First-principles data

Formula, Symmetry, System, Method, Remark, Result
cubic Au3RhMn4Sb4, "P-43m, no. 215", -, DFT-PBEsol, doubtful, spin polarisation in the vicinity of the Fermi level 22.01 %
hexagonal Zn3Ni2Ca, "P6/mmm, no. 191", "Fe substituting for Ni (FeNi), sublattice concentration 1/12", r2SCAN+rVV10, -, spin polarisation in the vicinity of the Fermi level -2.88 %; total magnetic moment per cell 1.704 μ_B; largest atomic spin magnetic moment 2.618 μ_B
cubic Ni4PdPt, "F-43m, no. 216", "neutral Ni vacancy (VNi), supercell size: 24 atoms", DFT-r2SCAN, -, spin polarisation in the vicinity of the Fermi level -75.28 %; largest atomic spin magnetic moment 0.975 μ_B
tetragonal CoSc2Mg(110) surface, "P4/mmm, no. 123", 6.6-Å-thick slab, DFT-HSE06, -, spin polarisation in the vicinity of the Fermi level -35.84 %; largest atomic spin magnetic moment 1.551 μ_B
tetragonal Al2NiO4, "I4_1/amd, no. 141", -, DFT-r2SCAN, -, spin polarisation in the vicinity of the Fermi level -100 %; largest atomic spin magnetic moment 1.631 μ_B
B11 TiAg, P4/nmm, "Mn substituting for Ti, 1 in 16", DFT-HSE06, -, spin polarisation in the vicinity of the Fermi level 8.34 %; total magnetic moment per cell 4.89 μ_B; largest atomic spin magnetic moment 4.327 μ_B
triclinic PtSnTaS6, "P1, no. 1", "vanadium substituting for Ta, sublattice concentration 1/4", DFT-HSE06, -, spin polarisation in the vicinity of the Fermi level -33.13 %; total magnetic moment per cell 2 μ_B; largest atomic spin magnetic moment 2.247 μ_B
tetragonal Cu2NiMn(100) surface, "I-4m2, no. 119", 3.6-Å-thick slab, r2SCAN+rVV10, doubtful, spin polarisation in the vicinity of the Fermi level -12.55 %